With PBEsol, we obtain for Si: the Si(001) surface with 1 B, 1 Cl and 3 H added, and 1 Si removed, structure 5e988c an energy from the start of -0.25 eV.